Calculated properties

* Hf2SSe2Te (space group P3m1): HSE06+D3(BJ) ΔHf -1.47 eV per atom
* PbNb2O6 (space group C2/m), -3% biaxial strain in the (001) plane: r²SCAN calculated band gap 3.07 eV
* AuCd-type MoPt, ε_biax = -2.4% in the (010) plane: PBEsol+DMFT highest long-lived on-site d-electron moment in the paramagnetic (PM) phase 0.099 μB, largest equal-time local magnetic moment of any d shell 1.751 μB, m*/m_band 1.080
* Cd4MgSe5 (space group I-4m2), constrained to the Cd4MgS5 lattice: HSE calculated band gap 2.19 eV
* Sn2SiGeO8 (space group I-4m2): r²SCAN+D3(BJ)-ATM average electron effective mass 0.25 m0
* TaW3Nb2 (space group Cmm2): LDA average volume per atom 16.2 Å³ per atom
* Cd2STe (space group P-4m2), +2.4% strain applied along the [100] axis: PET-MAD-S 1.6 (machine-learned potential) total energy per atom referenced to zero strain 1.827 meV per atom, uniaxial normal stress (compression negative) 0.862 GPa
* NbVO5 (space group Ama2): r²SCAN (remark: doubtful: the cells may differ in a second way, such as a distortion that only some of them made, so their differences needn't come from the stated change) average volume per atom 20.3 Å³ per atom